{"formula": "La0.61Si0.39O1.695 glass", "xc": "r2SCAN+rVV10", "remark": "a learned potential made the glass", "mean Born charge (La) [e]": 4.03, "mean Born charge (O) [e]": -2.18, "mean Born charge (Si) [e]": 3.16}
{"formula": "Zn0.76Mg0.24O glass", "xc": "r2SCAN+rVV10", "remark": "a learned potential made the glass", "mean Born charge (Mg) [e]": 1.97, "mean Born charge (O) [e]": -2.00, "mean Born charge (Zn) [e]": 2.01}
{"formula": "hafnium aluminum oxynitride glass (Al/(Hf+Al) = 0.18, N/(N+O) = 0.14)", "xc": "r2SCAN+rVV10", "remark": "a learned potential made the glass", "mean Born charge (Al) [e]": 3.00, "mean Born charge (Hf) [e]": 4.88, "mean Born charge (N) [e]": -3.02, "mean Born charge (O) [e]": -2.47}
{"formula": "amorphous Zn75Sn16Ge9 oxide", "xc": "r2SCAN+rVV10", "remark": "a learned potential made the glass", "mean Born charge (Ge) [e]": 3.36, "mean Born charge (O) [e]": -2.02, "mean Born charge (Sn) [e]": 3.87, "mean Born charge (Zn) [e]": 2.14}
{"formula": "Ta0.38Nb0.3Zr0.22Y0.1O2.29 glass", "xc": "r2SCAN+rVV10", "remark": "a learned potential made the glass", "mean Born charge (Nb) [e]": 5.67, "mean Born charge (O) [e]": -2.45, "mean Born charge (Ta) [e]": 6.11, "mean Born charge (Y) [e]": 4.23, "mean Born charge (Zr) [e]": 5.43}
{"formula": "amorphous Ti88La12 oxide", "xc": "r2SCAN+rVV10", "remark": "a learned potential made the glass", "mean Born charge (La) [e]": 4.54, "mean Born charge (O) [e]": -2.64, "mean Born charge (Ti) [e]": 5.21}
{"formula": "aluminum oxynitride glass (N/(N+O) = 0.4)", "xc": "r2SCAN+rVV10", "remark": "a learned potential made the glass", "mean Born charge (Al) [e]": 2.66, "mean Born charge (N) [e]": -2.29, "mean Born charge (O) [e]": -2.01}
{"formula": "In0.42Sn0.27Ge0.18Zr0.13O1.79 glass", "xc": "r2SCAN+rVV10", "remark": "a learned potential made the glass", "mean Born charge (Ge) [e]": 3.53, "mean Born charge (In) [e]": 3.38, "mean Born charge (O) [e]": -2.12, "mean Born charge (Sn) [e]": 4.07, "mean Born charge (Zr) [e]": 4.91}
{"formula": "Ta0.6Ba0.4O1.9 glass", "xc": "r2SCAN+rVV10", "remark": "a learned potential made the glass", "mean Born charge (Ba) [e]": 2.84, "mean Born charge (O) [e]": -2.19, "mean Born charge (Ta) [e]": 5.05}
{"formula": "Si0.79Al0.11B0.1O1.9 glass", "xc": "r2SCAN+rVV10", "remark": "a learned potential made the glass; the cells have voids", "mean Born charge (Al) [e]": 2.62, "mean Born charge (B) [e]": 2.25, "mean Born charge (O) [e]": -1.61, "mean Born charge (Si) [e]": 3.19}
{"formula": "silicon yttrium oxynitride glass (Y/(Si+Y) = 0.39, N/(N+O) = 0.31)", "xc": "r2SCAN+rVV10", "remark": "a learned potential made the glass", "mean Born charge (N) [e]": -2.41, "mean Born charge (O) [e]": -2.04, "mean Born charge (Si) [e]": 3.17, "mean Born charge (Y) [e]": 3.67}
{"formula": "amorphous La33Ta29Ti20Ge18 oxide", "xc": "r2SCAN+rVV10", "remark": "a learned potential made the glass", "mean Born charge (Ge) [e]": 3.65, "mean Born charge (La) [e]": 4.31, "mean Born charge (O) [e]": -2.36, "mean Born charge (Ta) [e]": 5.78, "mean Born charge (Ti) [e]": 4.50}
{"formula": "Ta0.9Ti0.1O2.45 glass", "xc": "r2SCAN+rVV10", "remark": "a learned potential made the glass", "mean Born charge (O) [e]": -2.54, "mean Born charge (Ta) [e]": 6.32, "mean Born charge (Ti) [e]": 5.29}
{"formula": "B-N-C-H glass (41 at.% N, 7 at.% C and 5 at.% H, balance B, ρ = 2.951 g/cm³)", "xc": "r2SCAN+rVV10", "remark": "a learned potential made the glass", "mean Born charge (B) [e]": 2.01, "mean Born charge (C) [e]": -0.94, "mean Born charge (H) [e]": -0.08, "mean Born charge (N) [e]": -2.17}
{"formula": "amorphous Ti82La18 oxide", "xc": "r2SCAN+rVV10", "remark": "a learned potential made the glass", "mean Born charge (La) [e]": 4.56, "mean Born charge (O) [e]": -2.63, "mean Born charge (Ti) [e]": 5.13}
{"formula": "Ge0.06Sb0.4Te0.54 glass", "xc": "r2SCAN+rVV10", "remark": "a learned potential made the glass", "mean Born charge (Ge) [e]": 2.18, "mean Born charge (Sb) [e]": 2.57, "mean Born charge (Te) [e]": -2.14}
{"formula": "lanthanum lutetium oxynitride glass (Lu/(La+Lu) = 0.23, N/(N+O) = 0.14)", "xc": "r2SCAN+rVV10", "remark": "a learned potential made the glass", "mean Born charge (La) [e]": 4.00, "mean Born charge (Lu) [e]": 3.40, "mean Born charge (N) [e]": -3.30, "mean Born charge (O) [e]": -2.67}
{"formula": "amorphous As43Se57", "xc": "r2SCAN+rVV10", "remark": "a learned potential made the glass", "mean Born charge (As) [e]": 1.58, "mean Born charge (Se) [e]": -1.20}
{"formula": "Zr0.84Al0.16O1.92 glass", "xc": "r2SCAN+rVV10", "remark": "a learned potential made the glass", "mean Born charge (Al) [e]": 3.01, "mean Born charge (O) [e]": -2.46, "mean Born charge (Zr) [e]": 5.07}
{"formula": "Al0.32Ge0.07Te0.61O1.84 glass", "xc": "r2SCAN+rVV10", "remark": "a learned potential made the glass", "mean Born charge (Al) [e]": 3.03, "mean Born charge (Ge) [e]": 3.64, "mean Born charge (O) [e]": -1.97, "mean Born charge (Te) [e]": 3.95}
{"formula": "amorphous Sb33As17Se50", "xc": "r2SCAN+rVV10", "remark": "a learned potential made the glass", "mean Born charge (As) [e]": 0.44, "mean Born charge (Sb) [e]": 2.95, "mean Born charge (Se) [e]": -2.10}
{"formula": "Ta0.56Sc0.44O2.06 glass", "xc": "r2SCAN+rVV10", "remark": "a learned potential made the glass", "mean Born charge (O) [e]": -2.46, "mean Born charge (Sc) [e]": 4.00, "mean Born charge (Ta) [e]": 5.91}
{"formula": "amorphous Hf64Sc28Zr8 oxynitride with 22% N", "xc": "r2SCAN+rVV10", "remark": "a learned potential made the glass", "mean Born charge (Hf) [e]": 4.92, "mean Born charge (N) [e]": -3.21, "mean Born charge (O) [e]": -2.63, "mean Born charge (Sc) [e]": 3.77, "mean Born charge (Zr) [e]": 5.07}
{"formula": "amorphous Zr63Hf37 oxide", "xc": "r2SCAN+rVV10", "remark": "a learned potential made the glass", "mean Born charge (Hf) [e]": 5.05, "mean Born charge (O) [e]": -2.56, "mean Born charge (Zr) [e]": 5.16}
{"formula": "silicon aluminum boron oxynitride glass (Al/(Si+Al+B) = 0.23, B/(Si+Al+B) = 0.21, N/(N+O) = 0.4)", "xc": "r2SCAN+rVV10", "remark": "a learned potential made the glass", "mean Born charge (Al) [e]": 2.81, "mean Born charge (B) [e]": 2.05, "mean Born charge (N) [e]": -2.13, "mean Born charge (O) [e]": -1.83, "mean Born charge (Si) [e]": 3.26}
{"formula": "Ti0.85W0.08Zr0.07O2.08 glass", "xc": "r2SCAN+rVV10", "remark": "a learned potential made the glass", "mean Born charge (O) [e]": -2.62, "mean Born charge (Ti) [e]": 5.32, "mean Born charge (W) [e]": 6.56, "mean Born charge (Zr) [e]": 5.76}
{"formula": "amorphous Ti77Hf23 oxide", "xc": "r2SCAN+rVV10", "remark": "a learned potential made the glass", "mean Born charge (Hf) [e]": 5.44, "mean Born charge (O) [e]": -2.63, "mean Born charge (Ti) [e]": 5.19}
{"formula": "aluminum boron oxynitride glass (B/(Al+B) = 0.48, N/(N+O) = 0.24)", "xc": "r2SCAN+rVV10", "remark": "a learned potential made the glass", "mean Born charge (Al) [e]": 2.78, "mean Born charge (B) [e]": 2.11, "mean Born charge (N) [e]": -2.03, "mean Born charge (O) [e]": -1.78}
{"formula": "Ge0.23Sb0.18Te0.18Se0.41 glass", "xc": "r2SCAN+rVV10", "remark": "a learned potential made the glass", "mean Born charge (Ge) [e]": 2.29, "mean Born charge (Sb) [e]": 3.21, "mean Born charge (Se) [e]": -1.97, "mean Born charge (Te) [e]": -1.56}
{"formula": "amorphous ZnSnO3", "xc": "r2SCAN+rVV10", "remark": "a learned potential made the glass", "mean Born charge (O) [e]": -2.08, "mean Born charge (Sn) [e]": 4.04, "mean Born charge (Zn) [e]": 2.20}
{"formula": "amorphous Si86Ca8B6 oxynitride with 35% N", "xc": "r2SCAN+rVV10", "remark": "a learned potential made the glass", "mean Born charge (B) [e]": 2.05, "mean Born charge (Ca) [e]": 2.39, "mean Born charge (N) [e]": -2.09, "mean Born charge (O) [e]": -1.78, "mean Born charge (Si) [e]": 3.17}
{"formula": "Nb0.61Si0.26Zr0.13O2.305 glass", "xc": "r2SCAN+rVV10", "remark": "a learned potential made the glass; the cells have voids", "mean Born charge (Nb) [e]": 5.75, "mean Born charge (O) [e]": -2.26, "mean Born charge (Si) [e]": 4.00, "mean Born charge (Zr) [e]": 5.30}